First-principles data

According to r²SCAN, Rb3RhH6 (space group Fm-3m, No. 225) (-1.6% uniaxial strain along [110]) has a ρ of 3.719 g cm⁻³, an average nearest-neighbour interatomic distance of 2.044 Å, a minimum distance from H to its nearest neighbors of 1.663 Å, a d_max from H to its first coordination shell of 1.665 Å and an average transverse strain of 0.439 %.